orthorhombic BaAu₂SnS₄ (C222₁); r2SCAN meta-GGA; bulk modulus 33 GPa